DFT results

1. BaMgTe₂ in No. 62: hybrid DFT (HSE06) calculated least direct gap 1.95 eV
2. MnNiAl₂ in No. 139: DFT (r2SCAN) density 5.46 g/cm³, energy above competing phases 82 meV/atom, cohesive energy 4.18 eV/atom, states at Fermi level 0.56 per eV per atom
3. TiPd2 in I4/mmm, (001) surface: DFT (r2SCAN) work function 4.60 eV
4. Ga₃AlP₄ in No. 121, Oᵢ: the study of a defect (r2SCAN, against HSE06's band edges) defect's formation energy in mid-gap, under the growth that favours it 2.53 eV, interstitial's formation energy in mid-gap, from its element -1.99 eV